First-principles data

According to DFT (PBEsol), a Se-for-O substitution (site 1 of 2) in 9R-barium ruthenium trioxide (space group R-3m, #166) (1 of 18 replaced) has an electronic density of states near the Fermi level (within about 0.4 eV) of 0.593 states/eV per atom.
According to SevenNet-0 (machine-learned potential), monoclinic Bi2Ba2O2Te3 (space group C2/m, #12) has a bulk modulus of 26 GPa.
At the DFT (PBEsol) level, the rhombohedral AgMgCl3(11-20) surface (space group R-3, #148) (film thickness 9.7 Å) shows a valence band maximum below the vacuum level of 6.9 eV.
According to HSE12s, the rhombohedral Pt3Co(11-20) surface (space group R-3m, #166) (film thickness 4.1 Å) has a work function Φ of 4.6 eV.
At the r²SCAN+rVV10 level, a 2D form of monoclinic V2MgO2F8 (space group C2/m, #12) (1 monolayer) shows an enthalpy of formation of -3.1 eV per atom.
According to DFT (r2SCAN), a H-for-O substitution in tetragonal SnZrBa2O6 (space group I4/mmm, #139) (1 of 18 replaced) has a total spin magnetic moment of the cell of 1 Bohr magnetons and a highest spin moment of any atom of 0.168 Bohr magnetons.
According to MS-PBEl, CaMgLa4Se5S (space group Pm) has a cell volume per atom of 27 Å3/atom.
According to DFT (LDA), the (010) surface of Ag3SeF2 (space group Immm) (5.2 Å film) (remark: doubtful) has a work function Φ of 5.5 eV.
At the TM level, the (001) surface of MoAl (space group Fd-3m) (6.2 Å film) (remark: doubtful: it includes the strain energy of another functional's geometry) shows a surface energy of 2.7 J m-2.
According to hybrid DFT (HSE06), the trigonal Cu2CaSrAs2(11-20) surface (space group P-3m1, #164) (film thickness 4.2 Å) has a valence band maximum below the vacuum level of 4.1 eV.
At the vdW-DF2 level, a S-for-Te substitution (next to 4 Cd) in monoclinic ordered Cd0.6Hg0.4Te (space group Cm, #8) (1 of 15 replaced) shows a theoretical HOMO-LUMO gap of 0.000 eV.
According to DFT (PBEsol), an As-for-Te substitution in monoclinic ZnFr2Te2 (space group C2/c, #15) (1 of 12 replaced) has a theoretical maximum bandgap in the neighbourhood of the Fermi energy of 1.249 eV and a theoretical HOMO-LUMO gap of 0.268 eV.
According to r²SCANh, orthorhombic Sn2Pb8Se3S3Te4 (space group Amm2, #38) has a theoretical VBM–CBM gap of 0.9 eV.
At the DFT (r2SCAN) level, a Si-for-Ge substitution in tetragonal NiPtTi2Ge2 (space group P-4m2, #115) (1 of 8 replaced) shows an energy of substitution of -0.2 eV.
At the MACE-MPA-0 (machine-learned potential) level, the neutral Ba vacancy (8-fold site) in tetragonal Zr2Ba3O6 (space group I4/mmm, #139) (33-atom supercell, referenced to the pure elements) shows a defect formation enthalpy ΔH_f of 0.8 eV.
According to v2-sregTM, monoclinic VTiHf2Te8 (space group C2/m, #12) has a net spin moment of 0.1 μB per atom.
At the DFT (PBEsol) level, a Ti-for-Zr substitution in tetragonal zirconium monosulfide (ZrS) (space group I4_1md, #109) (1 of 18 replaced) shows a theoretical HOMO-LUMO gap of 0.000 eV.
According to hybrid DFT (HSE06), Mo substituting for Ta in Ti3TaRu2 (space group P4/mmm) (1 in 4) has an electronic density of states near the Fermi level (within about 0.4 eV) of 0.493 states/eV per atom.
At the hybrid DFT (HSE06) level, a neutral C vacancy (site 3 of 7) in Ti2Nb3Ta2C7 (space group Cm) (42-atom cell, from the pure elements) (remark: doubtful: it includes the strain energy of another functional's geometry) shows a defect formation enthalpy ΔH_f of 0.3 eV.
At the BLYP level, Cd4SeS3 (space group Amm2) (remark: doubtful: it includes the strain energy of another functional's geometry) shows an enthalpy of formation of -0.7 eV per atom.
According to SCAN, the (001) surface of RbO4I (space group I41/a) (12.9 Å film) has an E_vac − E_CBM of 4.7 eV.
At the r²SCAN+rVV10 level, the (101) surface of Ta5Mo4Ni (space group P4/mmm) (9.4 Å film) shows a surface energy of 3.6 J m-2.
According to DFT (r2SCAN), a neutral Au antisite on the Cs site in orthorhombic BiAuCs2 (space group Cmcm, #63) (32-atom supercell, referenced to the pure elements) has a defect formation enthalpy ΔH_f of 1.1 eV.
At the hybrid DFT (HSE06) level, orthorhombic HgCu2SiS2Se2 (space group Fmm2, #42) shows a theoretical maximum bandgap in the neighbourhood of the Fermi energy of 1.348 eV and a theoretical HOMO-LUMO gap of 1.348 eV.
According to DFT (PBEsol), hexagonal Ni2W (space group P6/mmm, #191) has an a-axis lattice constant of 4.048 Å, a c lattice constant of 2.531 Å, a theoretical density of 13.93 g/cc, a mean NN distance of 2.401 Å and a minimum nearest-neighbour distance of 2.337 Å.
At the DFT (PBEsol) level, the tetragonal RuMnNbTi(110) surface (space group P4mm, #99) (film thickness 15.0 Å) shows an electronic density of states near the Fermi level (within about 0.2 eV) of 0.589 states/eV per atom.
According to PET-OMat-S (machine-learned potential), monoclinic Zn4Cd2STe4Se (space group Cm, #8) has an enthalpy of formation of -0.5 eV per atom.
At the rev-vdW-DF2 level, Bi substituting for In in Pd3In (space group Pm-3m) (1 in 8) (remark: doubtful: it includes the strain energy of another functional's geometry) shows an energy of substitution of 1.1 eV.
At the DFT (PBEsol) level, the rhombohedral Sn2Pd3Mg2(11-20) surface (space group R3m, #160) (film thickness 6.7 Å) shows a work function Φ of 4.3 eV.
According to DFT (LDA), the α-divanadium pentoxide(100) surface (space group Pmmn, #59) (film thickness 3.5 Å) (remark: doubtful: it includes the strain energy of another functional's geometry) has a surface energy of 0.5 J m-2.
According to DFT (PBEsol), a neutral interstitial H atom in beta-quicksilver (space group I4/mmm, #139) (cell size N_atoms = 32) has a maximum host-atom displacement of 0.407 Å.
According to HSE06+D3, orthorhombic Zr4N4At3I (space group Fmm2, #42) has an average distance d_avg from I to the 2 nearest atoms of 2.964 Å.